- Si3H8* → SiH3SiH2* + SiH3* step on Si-terminated tetragonal-phase MoSi2(112) at an Cl pre-coverage of 8.1 nm⁻², simulation cell of 1.24 nm² in the surface plane: optB88-vdW//rev-vdW-DF2 (remark: the same calculation in rev-vdW-DF2 missed its lab check on clean surfaces' barriers; the surface itself rearranges; the layer has a lower arrangement that the search missed; the layer rearranges into a higher form than its reference, and a lower one may exist; may include a further rebuilding of the surface; DFT didn't follow the whole path) activation barrier from the adsorbed reactant 3.15 eV
- breakdown of OC(O)CFO already adsorbed on iridium (100) into CFO* and CO2*: optB88-vdW//rev-vdW-DF2 (remark: the same calculation in rev-vdW-DF2 missed its lab check) activation barrier from the adsorbed reactant 0.77 eV
- the reaction CH2CHCHO* → CH2CHCO* + H* on Ni(111): r²SCAN+rVV10//rev-vdW-DF2 (remark: the same calculation in rev-vdW-DF2 missed its lab check) activation barrier from the adsorbed reactant 0.54 eV, energy of the transition state relative to the gas-phase reactant -1.71 eV
- *N2O → *N2 + *O on Rh(111) predosed with oxygen to 9.9 atoms nm⁻², simulation cell of 1.01 nm² in the surface plane: RPBE//rev-vdW-DF2 (remark: the barrier may be far too high, as the path may not begin at the reactant's lowest pose; the layer rearranges into a higher form than its reference, and a lower one may exist; the search may have missed a lower arrangement of the layer; the reactant is unbound in this method, so this means little) activation barrier from the adsorbed reactant 1.65 eV
- the reaction CH3C* → CH3* + C* on Al/Cu-terminated η2-CuAl(001) (axes b < c < a): optB88-vdW//rev-vdW-DF2 (remark: the same calculation in rev-vdW-DF2 missed its lab check) activation barrier from the adsorbed reactant 1.79 eV
- reaction Ru(acac)3* → Ru(CH3C(O)CC(CH3)O)(acac)2* + H* on Al-terminated RuAl(100) precovered with 14.9 Al per nm², 1.61 nm² cell, acac: acetylacetonate: optB88-vdW//rev-vdW-DF2 (remark: the same calculation in rev-vdW-DF2 missed its lab check on clean surfaces' barriers; the barrier may be far too high, as the path may not begin at the reactant's lowest pose; the layer is metastable; the barrier may be too low, as DFT didn't follow the whole path) activation barrier from the adsorbed reactant 1.93 eV, energy of the transition state relative to the gas-phase reactant -2.34 eV
- reaction Zr(N(CH3)2)(Cp)* → Zr(Cp)* + N(CH3)2* on Al-terminated D023-ZrAl3(110): rev-vdW-DF2 (remark: this method missed its lab check; the barrier may be too low, as DFT didn't follow the whole path) activation barrier from the adsorbed reactant 1.02 eV
- HfSi(210) surface reaction CH3I* → CH3* + I* (Si-terminated slab, cell edges b < c < a): RPBE//rev-vdW-DF2 activation barrier from the adsorbed reactant 0.83 eV, energy of the transition state relative to the gas-phase reactant 0.41 eV
- reaction Hf(cyclo[CCHCHCHCH])Cl* → HfCl* + cyclo[CCHCHCHCH]* on Hf/N-terminated HfN(100): RPBE//rev-vdW-DF2 (remark: the saddle is mainly another motion than the bond's breaking) activation barrier from the adsorbed reactant 2.44 eV
- reaction Zr(CH3O)* → Zr* + CH3O* on Si-terminated ZrSi2(021) (axes c < a < b): r²SCAN+rVV10//rev-vdW-DF2 (remark: the same calculation in rev-vdW-DF2 missed its lab check; a much lower path may exist) activation barrier from the adsorbed reactant 1.76 eV
- the reaction Al(CH3CH(CH2)CH3)(dmap)* → Al(dmap)* + CH3CH(CH2)CH3* on Al/Cu-terminated θ-CuAl2(101), dmap: 1-dimethylamino-2-propoxide: optB88-vdW//rev-vdW-DF2 (remark: the same calculation in rev-vdW-DF2 missed its lab check) activation barrier from the adsorbed reactant 0.97 eV
- surface reaction SiI3N(CH3)2_ads → N(CH3)2_ads + SiI3_ads on Mo5Si3(110), Si termination: rev-vdW-DF2 (remark: this method missed its lab check; the path may rise further; only an estimate, as no saddle converged) activation barrier from the adsorbed reactant 0.03 eV, energy of the transition state relative to the gas-phase reactant -1.00 eV